## ScAl7N8 in Cm, C on Al's site, an ordered alloy, on the 2a site with 4 N neighbours at a mean 1.91 Å
HSE06 results
distance from the C atom to its nearest neighbour, N (charge -3): 1.30 Å
displacement of the C atom from the lattice site (charge -3): 1.50 Å

## R3m InGaZnO4 with 11.1% of the Ga atoms replaced by Ta (1.4×10²¹ cm⁻³), periodically doped crystal, Ga and Zn segregated by layer, neutral dopants, cell held at the pristine r2SCAN size and shape, no spin-orbit interaction
LAK on r²SCAN geometries results
remark: the same calculation in HSE06 missed its lab check
calculated change in the band gap on doping (between the host-like band edges): 0.098 eV

## Cu2O(100) slab with 5.6 bridge-bonded OH per nm² (native Cu oxide model), reaction O-H* + AlMe3 → O-AlMe2* + CH4 (AlMe3 = trimethylaluminium), 1.43 nm² supercell
rev-vdW-DF2//r²SCAN+rVV10 results
remark: not checked against measurements
reaction energy (from the separated reactants to the adsorbed products): -2.11 eV
reaction energy (from the separated reactants to the separated products): -1.89 eV
reaction energy (from the separated reactants to the separated products, with the surface annealed): -2.15 eV
desorption energy of the gaseous product: 0.22 eV

## gas-phase dissociation ZnEt(SiMe3) → Zn(SiMe3) + C2H5
r²SCAN-D4//ωB97X-D3(BJ) results
remark: not checked against measurements
bond dissociation energy at 0 K: 2.46 eV

## amorphous In-Ga-Zn-O (In:Ga:Zn = 5:1:3), Zn atom (bonded to 5 O; 3.06 Å from the defect) at interstitial H (charge -1; as H on metal; nearest metals In at 1.9 Å, In at 2.1 Å, Ga at 2.2 Å, Zn at 3.0 Å and Zn at 3.1 Å)
LAK on r²SCAN geometries results
remark: such values missed their lab check; a learned potential made the glass; usually not the lowest form at this charge
quadrupole coupling C_Q of ⁶⁷Zn: 12.8 MHz

## pentatitanium trisilicide in No. 193, vacancy-assisted Li migration, substituting for Ti, as a complex with a vacant Ti site
PBEsol on r²SCAN geometries results
remark: not checked against measurements
solute-vacancy binding energy (positive if they attract): 0.07 eV

## Ta(NH)Br3 adsorbed on the nitrogen-terminated (10-11) face of epsilon-phase TaN
RPBE//rev-vdW-DF2 results
remark: the same calculation in rev-vdW-DF2 missed its lab check; some starts fell apart, so it may be short-lived
formation energy (against Ta(s), HBr(g), NH3(g) and H2(g)): -5.40 eV

## step NH3* + O* → NH2* + OH* on Ir(111) with a preadsorbed O coverage of 7.8 nm⁻², surface cell area 1.03 nm²
r²SCAN+rVV10//rev-vdW-DF2 results
remark: the same calculation in rev-vdW-DF2 missed its lab check on clean surfaces' barriers
activation barrier from the separately adsorbed reactants: 0.89 eV
reverse activation barrier from the separately adsorbed products: 0.04 eV
energy of the transition state less that on the clean surface, both relative to the gas: 0.77 eV

## loss of CO from Fe(CO)2 to give Fe(CO) in the gas phase
r²SCAN-D4//ωB97X-D3(BJ) results
remark: not checked against measurements; a ground state's spin is unsure
bond dissociation energy at 0 K: 1.54 eV

## pair of neutral Ga atoms in vacuum, energies in the center-of-mass system, collision at zero impact parameter, lowest state found
scalar-relativistic Hartree-Fock results
remark: not checked against measurements
distance of closest approach (at 1 eV): 1.994 Å
distance of closest approach (at 3 eV): 1.806 Å
distance of closest approach (at 10 eV): 1.540 Å
distance of closest approach (at 30 eV): 1.273 Å
distance of closest approach (at 100 eV): 1.007 Å
distance of closest approach (at 300 eV): 0.797 Å

## adsorbate-free amorphous HfO2, reaction [C4H9S]* + MoO2Cl2 → Cl* + [C4H9S]MoO2Cl at a full inhibitor layer of butanethiol (bound by BuSH → C4H9S* + H*; 0.8 per nm²), 1.19 nm² surface unit cell, gas-phase pressure of 10 Pa
transition-state theory on rev-vdW-DF2//r²SCAN+rVV10 results
remark: not checked against measurements; an unconfirmed saddle; in the adsorbed product the ligand only bridges to the surface; one patch of a glass that a learned potential made; with estimated vibrations
log10 of the reverse rate constant in s⁻¹ (400 °C): 7.9

## the gas-phase dissociative ionization e⁻ + BMe2(OH2) → BMe(OH2) + CH3⁺ + 2 e⁻
r²SCAN-D4//ωB97X-D3(BJ) results
remark: not checked against measurements; a ligand is only loosely held, with no true bond
thermochemical threshold energy at 0 K: 13.61 eV

## loss of one F atom from adsorbed AlF3 to the Mo(111) surface, leaving AlF2* and F*
rev-vdW-DF2 results
Al-F distance in the transition state (breaking bond): 3.62 Å
magnitude of the transition state's imaginary frequency (rigid slab): 70 cm-1
net Bader charge on the adsorbate in the transition state: -0.83 e
zero-point correction to the forward barrier: -0.03 eV

## low-density a-InGaZnO4 (ρ = 5.53 g/cm³), O atom (neighbours Ga at 1.89 Å (which has 5 O), Zn at 1.93 Å (4 O), Zn at 1.95 Å (4 O), Zn at 2.20 Å (5 O)), no defects, quench #3, broadening = 1 eV, energy calibrated to expt. ZnO peak
LAK with a full core hole on r²SCAN geometries results
remark: not checked against measurements; a learned potential made the glass
peak cross-section of the O K-edge absorption (1st of 3 peaks): 1.52 Mb
peak cross-section of the O K-edge absorption (2nd of 3 peaks): 0.62 Mb
peak cross-section of the O K-edge absorption (3rd of 3 peaks): 0.55 Mb

## wz-CoO(0001) with 5.7 bridging OH nm⁻², as a model of the native oxide on cobalt, bis(cyclopentadienyl)ruthenium adsorbed, 1.40 nm² supercell
rev-vdW-DF2//r²SCAN+rVV10 results
remark: not checked against measurements; this method nearly closes the oxide's gap
molecular adsorption energy (negative if bound): -0.56 eV

## an isolated pair of neutral Rb and La atoms, lowest electronic state found, head-on collision, by centre-of-mass energy
scalar-relativistic r²SCAN results
remark: not checked against measurements; r2SCAN's free La atom has a configuration that isn't the lowest in CCSD(T)
distance of closest approach (at 1 eV): 2.556 Å
distance of closest approach (at 3 eV): 2.290 Å
distance of closest approach (at 10 eV): 1.951 Å
distance of closest approach (at 30 eV): 1.617 Å
distance of closest approach (at 100 eV): 1.267 Å

## an isolated pair of neutral Si and Tc atoms, lowest electronic state found, the interaction energy over the bare nuclei's repulsion
scalar-relativistic r²SCAN results
remark: not checked against measurements; r2SCAN's free Tc atom has a configuration that isn't the lowest in CCSD(T)
screening function (0.9 Å apart): 0.0166
screening function (1 Å apart): 0.0116
screening function (1.1 Å apart): 0.00794
screening function (1.2 Å apart): 0.00538
screening function (1.3 Å apart): 0.00353
screening function (1.4 Å apart): 0.00223

## a-HfO2/a-SiO2 capacitor with TiN(001) top and bottom electrodes and an extra 1.7 O atoms per nm², O atom (bonded to 2 Si at 1.59 to 1.64 Å with an angle of 143°; 3.4 Å into the amorphous SiO2 from the electrode's outer plane) in a stack
PBEsol ΔSCF on r²SCAN geometries results
remark: atoms' shifts narrowly missed their lab check; one small model of the interface; the shift's zero is unsure by a few tenths of an eV; includes this model's interface dipole
core-level O 1s binding-energy shift (relative to the mean line 3 to 5.5 Å from the metal in the amorphous HfO2): 1.11 eV
initial-state part of the O 1s shift (relative to the mean line 3 to 5.5 Å from the metal in the amorphous HfO2): -0.28 eV
final-state (screening) part of the O 1s shift (relative to the mean line 3 to 5.5 Å from the metal in the amorphous HfO2): 1.39 eV

## Ca and Zr co-doped wurtzite AlN (25% and 25% of cation sites, respectively), cell and ions relaxed to zero stress, one Al24Ca12Zr12N48 SQS cell, single ferroelectric domain
r2SCAN results
remark: the same calculation in r2SCAN+rVV10 missed its lab check
piezoelectric constant d33: 35.5 pm/V
piezoelectric constant d31: -12.2 pm/V
piezoelectric constant d15: -3.7 pm/V
piezoelectric constant d33,f of a clamped film (along c): 18.27 pm/V

## gaseous ZrCpCl3, name: trichloro(cyclopentadienyl)zirconium
ωB97M-V//ωB97X-D3(BJ) results
C 2p share of the orbital emptied by vertical ionization: 72 %
Cl 3p share of the orbital emptied by vertical ionization: 19 %
Zr 4d share of the orbital emptied by vertical ionization: 6 %
root-mean-square radius of the orbital emptied by vertical ionization: 2.1 Å

## germanium, substitutional Ir impurity (Ir_Ge), spin-polarized, total moment 0 μB at charge state +1 and 1 μB at charge state 0
HSE06 + one-dimensional multiphonon theory results
remark: the carrier changes its orbital on the way; other routes probably dominate; such values missed their lab check badly, and real capture can be far faster
direct multiphonon capture cross-section at 300 K (hole capture at charge 0): 5.3e-16 cm²
direct multiphonon capture cross-section at 150 K (hole capture at charge 0): 3.2e-17 cm²
direct multiphonon capture cross-section at 450 K (hole capture at charge 0): 1.6e-15 cm²
direct multiphonon capture coefficient at 300 K (hole capture at charge 0): 1e-08 cm³/s
activation energy of the capture cross-section near 300 K (hole capture at charge 0): 0.09 eV

## an isolated pair of neutral Cu and Tc atoms, lowest electronic state found
scalar-relativistic r²SCAN results
energy of the next electron configuration found above the lowest (1.3 Å apart): 0.09 eV
energy of the next electron configuration found above the lowest (1.4 Å apart): 0.10 eV
energy of the next electron configuration found above the lowest (1.5 Å apart): 0.06 eV
energy of the next electron configuration found above the lowest (1.6 Å apart): 0.16 eV
energy of the next electron configuration found above the lowest (1.8 Å apart): 0.18 eV
energy of the next electron configuration found above the lowest (2.2 Å apart): 0.13 eV

## (010) 180° domain wall in orthorhombic Pca21 ZrO2, with the tetragonal pattern kept and the polar layers in register, under -1% biaxial strain normal to the polar axis
r²SCAN+rVV10 results
remark: not checked against measurements
wall energy: 321.9 mJ/m²
barrier for the whole wall to move one step (with oxygen staying in its cation tetrahedron): 49.8 mJ/m²
field that removes the barrier for the whole wall to move at 0 K (with oxygen staying in its cation tetrahedron): 3.3 MV/cm
change in polarization across the wall (with oxygen staying in its cation tetrahedron): 114.3 μC/cm²
expansion across the wall: 9 pm

## gaseous Ni(C2Me2)(CO)2, name: (2-butyne)dicarbonylnickel
ωB97M-V//ωB97X-D3(BJ) results
remark: more diffuse functions might bind the anion more; the ion is at best metastable
C 2p share of the extra electron's orbital in the relaxed anion: 60 %
O 2p share of the extra electron's orbital in the relaxed anion: 19 %
Ni 3d share of the extra electron's orbital in the relaxed anion: 7 %
share of the extra electron's orbital in the relaxed anion that lies outside the free atoms' occupied shells: 12 %
root-mean-square radius of the extra electron's orbital in the relaxed anion: 2.3 Å